Calculated properties

| Formula | Space group | System | Method | Calculated bandgap energy [eV] | measured |
|---|---|---|---|---|---|
| Ti3Mo2 | - | (0001) film, about 9 Å thick ({111} on the underlying cubic axes), with Nb for the outermost Ti | HSE | 0.00 | - |
| 1T-SiTe2 | - | - | HSE | 0.00 | - |
| ScZrRuCo | P4mm | (110) surface, 6.7 Å film | HSE | 0.00 | - |
| Pb3SnS4 | P21/m | (010) surface, 10.3 Å film | LDA | 0.91 | - |
| GaAlSeS | P3m1, trigonal | - | HSE06+D3 | 2.26 | - |
| Ta5Nb2Ni6 | - | (10-11) surface slab, about 8 Å thick (on the ordered crystal's own axes), with Ti for the outermost Nb | HSE | 0.00 | - |
| InAl3As3P | Pm | - | evGW0@r²SCAN | 1.87 | - |
| Pb2SnS3 | Immm, orthorhombic | - | r²SCAN | 0.20 | - |
| cubic BaSnO3 | Pm-3m | - | r²SCAN | 1.55 | band gap = 3.2 eV (perovskite) |
| HfTi2Se | - | (110) surface slab, about 10 Å thick (on the ordered crystal's own axes), with Mo for the outermost Ti | HSE | 0.00 | - |
| Ti3Ga | - | (111) film, about 9 Å thick, with Au for the outermost Ga | GGA-PBEsol | 0.00 | - |
| Fr2ThI6 (10-10) | P-3m1, trigonal | 14.5 Å film | HISS | 4.47 | - |
| ScPd6Sn2 (10-10) | P-62m, hexagonal | 19.4 Å film | GGA-PBEsol | 0.00 | - |
| TaNiGe | Pnma | (001) surface, 10.7 Å film | r²SCAN | 0.00 | - |
| TiHg (101) | P4/mmm, tetragonal | 14.4 Å film | HSE | 0.00 | - |
| HgZn2S3 (010) | Fdd2, orthorhombic | 5.9 Å film | HSE | 2.84 | - |
| V4InGaC2 | P-6m2, hexagonal | - | HSE | 0.00 | - |
| BaMgAuGa2 (100) | Imm2, orthorhombic | 8.9 Å film | HISS+SOC | 0.00 | - |
| MgAgF4 | P21/c, monoclinic | - | HSE12 | 0.00 | - |
| Sn2ZnO3 | Pmmn, orthorhombic | - | r²SCAN+D3(BJ) | 1.10 | - |
| NbFe4B2 | Cmmm | (100) surface, 5.0 Å film | HSE | 0.00 | - |
| Au6Cu5In | - | (001) film, about 13 Å thick ({110} on the underlying cubic axes), with Ni for the outermost Au | HSE | 0.00 | - |
| SrS | - | (001) film, about 15 Å thick | BLYP | 2.53 | - |
| La6GaSn2 (10-10) | P-62m, hexagonal | 21.2 Å film | r²SCAN | 0.00 | - |
| MgCdZnSe3 | Imm2 | - | SOGGA11-X | 4.06 | - |
| BeAg2SnTe3S | P1 | - | r²SCANh | 1.33 | - |
| Sn4Ge4Se7S | P1 | - | HSE | 1.30 | - |
| HfTaAu | P4/nmm | (100) surface, 5.1 Å film | r²SCAN | 0.00 | - |
| Cu3Au-type VIr3 (311) | - | 3.4 Å film | GGA-PBEsol | 0.00 | - |
| Co2Ni7 (11-20) | P-31m, trigonal | 8.5 Å film | HSE | 0.00 | - |
| RbKMnF6 (110) | F-43m, cubic | 11.8 Å film | HSE | 5.58 | - |
| SnMoSe3Te | Pm, monoclinic | free-standing 2D crystal, 1 layer | LDA | 0.00 | - |